crystal, symmetry, system, theory, result, measured
tetragonal NO₃Pa₂, "P4̄m2, No. 115", -, PBE, ρ_calc 10.81 g/cm^3; signed distance to the hull of all other phases (positive above) -100 meV/atom; cohesive energy per atom 7.92 eV/atom; total density of states (TDOS) at EF 0.69 per eV per atom, -
cubic MoTc₃, "Pm3̄m, No. 221", -, r2SCAN, ρ_calc 11.05 g/cm^3; signed distance to the hull of all other phases (positive above) 129 meV/atom; cohesive energy per atom 5.98 eV/atom; total density of states (TDOS) at EF 0.92 per eV per atom, -
hexagonal Li₂PdPt, "P6̄m2, No. 187", -, r2SCAN, ρ_calc 9.60 g/cm^3; signed distance to the hull of all other phases (positive above) 2 meV/atom; cohesive energy per atom 3.76 eV/atom; total density of states (TDOS) at EF 0.29 per eV per atom, -
δ-hafnium dihydride, -, -, r2SCAN, ρ_calc 11.53 g/cm^3; signed distance to the hull of all other phases (positive above) 13 meV/atom; cohesive energy per atom 4.20 eV/atom; total density of states (TDOS) at EF 0.44 per eV per atom, HfH2 (I4/mmm): density = 11.4 g/cm³
RaSrHf2O6, Cmcm, -, PBEsol, ρ_calc 8.95 g/cm^3, -
orthorhombic LiZn₃, "Cmcm, No. 63", -, r2SCAN, ρ_calc 6.04 g/cm^3; total density of states (TDOS) at EF 0.223 per eV per atom, -
La2NiBi4, Amm2, no spin, r2SCAN+rVV10, ρ_calc 9.68 g/cm^3; cohesive energy per atom 4.03 eV/atom; total density of states (TDOS) at EF 0.641 per eV per atom, -
trigonal bismuth telluride iodide, "P3m1, No. 156", -, r2SCAN+rVV10, ρ_calc 6.67 g/cm^3; signed distance to the hull of all other phases (positive above) -31 meV/atom; cohesive energy per atom 2.58 eV/atom, density = 6.91 g/cm³ (experimental density)
monoclinic cadmium(II) thiocyanate, "Pm, No. 6", -, r2SCAN, ρ_calc 2.65 g/cm^3; signed distance to the hull of all other phases (positive above) 344 meV/atom; cohesive energy per atom 4.43 eV/atom, -
AgSe2, Pnnm, -, PBEsol, ρ_calc 6.53 g/cm^3; total density of states (TDOS) at EF 0.44 per eV per atom, -
PbZnS2, Pnma, -, r2SCAN, ρ_calc 5.86 g/cm^3; signed distance to the hull of all other phases (positive above) 61 meV/atom; cohesive energy per atom 3.31 eV/atom, -
cubic LiPbZr₂, "F4̄3m, No. 216", -, r2SCAN, ρ_calc 7.27 g/cm^3; cohesive energy per atom 3.86 eV/atom; total density of states (TDOS) at EF 0.68 per eV per atom, -
GeSi2O6, P21, -, r2SCAN, ρ_calc 2.87 g/cm^3; cohesive energy per atom 5.95 eV/atom, -
hexagonal BaBrHS, "P6₃mc, No. 186", -, r2SCAN+rVV10, ρ_calc 3.59 g/cm^3; cohesive energy per atom 3.90 eV/atom, -
orthorhombic lead(II) bromide, "Pnnm, No. 58", -, optB86b-vdW, ρ_calc 5.58 g/cm^3; signed distance to the hull of all other phases (positive above) 45 meV/atom, "PbBr2 (orthorhombic, Pnma): density = 6.69 g/cm³ (298 K)"
orthorhombic AlITe, "Pnnm, No. 58", -, r2SCAN+rVV10, ρ_calc 4.33 g/cm^3; signed distance to the hull of all other phases (positive above) 7 meV/atom; cohesive energy per atom 3.21 eV/atom, -